DFT results

DFT (PBEsol) gives a (010)-oriented MgSi surface (space group P-1) (17.3 Å slab) a mean nearest-neighbour (NN) spacing of 2.564 angstrom, a slab thickness between the outermost nuclei of 16.49 angstrom and a minimum distance between any two atoms of 2.384 angstrom.

DFT (PBE) predicts that a (101)-oriented Nd2SbO2 surface (space group I4/mmm) (3.8 Å slab) has a mean nearest-neighbour (NN) spacing of 2.421 angstrom, a slab thickness between the outermost nuclei of 2.039 angstrom and a minimum distance between any two atoms of 2.221 angstrom.

r²SCAN+D3(BJ) predicts that a 2D form of Zn3SiSe (space group P3m1) (2L) has a mean nearest-neighbour (NN) spacing of 2.435 angstrom, a separation of the outermost nuclei along the surface normal of 10.93 angstrom and an average interlayer spacing of 6.998 angstrom.

r2SCAN meta-GGA predicts that a (100)-oriented orthorhombic RuB2 surface (10.0 Å slab) has a mean nearest-neighbour (NN) spacing of 1.898 angstrom, a slab thickness between the outermost nuclei of 8.467 angstrom and a minimum distance between any two atoms of 1.710 angstrom.

DFT (PBEsol) gives a (111)-cut slab of Ag (≈9 Å thick, Ag → Cu substitution at the outermost Ag sites) a mean nearest-neighbour (NN) spacing of 2.643 angstrom, a separation of the outermost nuclei along the surface normal of 6.451 angstrom and a nearest-neighbour distance from a substitution site to the rest of the slab of 2.643 angstrom.

DFT (PBE) predicts that a (001)-oriented AlCu5 surface (space group P2/m) (6.3 Å slab) has a mean nearest-neighbour (NN) spacing of 2.566 angstrom, a slab thickness between the outermost nuclei of 4.191 angstrom and a minimum distance between any two atoms of 2.565 angstrom.

PBE+D3(BJ) gives a 2D form of MoW2S5Se (space group Cm) (2L) a mean nearest-neighbour (NN) spacing of 2.419 angstrom, a separation of the outermost nuclei along the surface normal of 9.430 angstrom and an average interlayer spacing of 6.121 angstrom.

DFT (PBEsol) gives the (100) surface of RhGe (space group Pnma) (5.7 Å film) a mean nearest-neighbour (NN) spacing of 2.426 angstrom, a slab thickness between the outermost nuclei of 4.839 angstrom and a minimum distance between any two atoms of 2.417 angstrom.